Calculated properties

An atomically thin sheet of Hf4PtS10 (C2/m) (1L nanosheet) was studied in N12-SX, where its calculated band gap Eg equals 2.23 eV. the Mn2FeAs (110) surface (F-43m) (8.0 Å thick film) was studied in PBEsol+DMFT, where its calculated band gap Eg equals 0.00 eV. Within HSE06 hybrid DFT, a (100) film of Mg3Pt7 (about 14 Å thick ({110} on the underlying cubic axes)) is found to have a calculated band gap Eg of 0.00 eV. Within HSE06 hybrid DFT, the ordered Ge0.2Si0.8 (101) surface (I41/amd) (11.5 Å thick hydrogen-passivated film) is found to have a calculated band gap Eg of 1.65 eV. Experimentally, Ge0.2Si0.8 (alloy, amorphous) has an optical gap of 1.62 eV (film, hydrogenated (a-Si1-xGex:H), glow discharge).